Calculated properties

Task: estimate the evGW0@r²SCAN result for InAl3P4 in P-4m2 (at 1 GPa).
Answer: theoretical smallest direct gap 2.413 eV

Q: What does DD-r²SCANH+SOC give for YAl3N4 in #121?
A: The theoretical smallest direct gap is 4.877 eV.

Task: estimate the HSE06+D3(BJ) result for LaBr2I in #166.
Answer: theoretical smallest direct gap 3.326 eV and hole mass (harmonic mean over directions) 1.087 m_e

Task: estimate the HSE12s result for ordered Mg0.4Zn0.6Te in #119 (uniaxial [110] strain of -0.75%).
Answer: theoretical smallest direct gap 2.525 eV

Task: estimate the PBEsol result for KIBr2 in P63/mmc.
Answer: theoretical smallest direct gap 1.805 eV

Q: What does GW (G0W0 from r²SCAN) give for Rb2H2S in #15?
A: The theoretical smallest direct gap is 5.614 eV.

Q: What does PBEsol give for Mg2ZnSe2Te in I-4m2?
A: The theoretical smallest direct gap is 1.604 eV.

Task: estimate the sX-LDA result for SnHfSiGeO7 in P1 (-3.6% uniaxial strain along [001], other dimensions held).
Answer: theoretical smallest direct gap 3.850 eV